Simulation summary

crystal	space group	system	functional	remark	Seebeck coefficient S at T = 300 K and doping concentration 1e+18 cm⁻³ [μV/K]	Seebeck coefficient S at T = 300 K and doping concentration 1e+19 cm⁻³ [μV/K]	Seebeck coefficient S at T = 300 K and doping concentration 1e+20 cm⁻³ [μV/K]	Seebeck coefficient S at T = 300 K and doping concentration 1e+21 cm⁻³ [μV/K]
Ti2NiRuSb2	I-42d	electrons	r²SCAN + SOC	The undoped crystal's own electrons and holes change the coefficient by 10 μV/K or more up to 10¹⁹ per cm³ at 600 K and up to 10²⁰ at 900 K, and the second set's often at heavier doping and lower temperature too. Those values hang on the gap, and on giving electrons and holes the same relaxation time. HSE06 gives these bands a gap of 0.75 eV	-560	-363	-178	-54